Compound & Space group & Case & Functional & Remark & Result \\
\hline
Ca4YScS6 & C2/m & - & LDA & doubtful: it includes the strain energy of another functional's geometry & enthalpy of formation -2.26 eV/atom \\
Ag3Al2GaLi3Sc3 & Imm2, #44 & +1% (001) biaxial strain & r²SCAN & - & energy relative to the unstrained structure 1.163 meV/atom; average in-plane normal stress (+ tensile, − compressive) 1.100 GPa \\
F6GaRb3 & P-1, #2 & - & PET-MAD-S 1.6+D3(BJ) (machine-learned potential) & - & G_Hill 8.60 GPa; Young's modulus (Voigt–Reuss–Hill average) 24.12 GPa; Poisson's ratio from the Hill-averaged bulk and shear moduli 0.402; polycrystalline longitudinal sound velocity 3.568 km s⁻¹; isotropic aggregate V_S 1.446 km s⁻¹; θ_D from elastic constants 186.8 K \\
Na2ThP2 & P-3m1 & +3% uniaxial strain along [0001] & r²SCAN & - & energy relative to the unstrained structure 3.459 meV/atom; uniaxial tensile stress (negative in compression) 1.442 GPa \\
Ag2BeSe4Ti & I-4, #82 & - & HISS+SOC & - & conduction-band effective mass 1.00 mₑ \\
AgCsTe & P63/mmc, #194 & - & GGA-PBEsol & - & θ_D from elastic constants 163.6 K \\
ZnGa2STeSe2 & P1 & - & r²SCAN & - & conduction-band effective mass 0.18 mₑ \\
Hg5SSe3Te & Imm2, #44 & - & GGA-PBEsol & - & atomic volume 29.2 Å³ per atom \\
AsPRh3 & I212121, #24 & +2.4% equibiaxial strain in (100), other strain components zero & PET-OMat-S (machine-learned potential) & - & energy relative to the unstrained structure 21.72 meV/atom; average in-plane normal stress (+ tensile, − compressive) 9.130 GPa \\
CoPtSi & F-43m & on the lattice of IrPtSi & HSE06 & - & DOS near E_F (about ±0.2 eV) 0.319 states/eV per atom; largest on-site spin moment 0.000 μB \\
CoCu2 & C2/m, #12 & at the lattice parameters of IrCu2 & r²SCAN & - & DOS near E_F (about ±0.2 eV) 0.625 states/eV per atom; spin polarization around the Fermi energy -53.09 %; largest on-site spin moment 2.000 μB \\
SrAg2Zn2 & I4/mmm & - & WC & without LO-TO splitting & highest optical phonon frequency at Γ 191 1/cm \\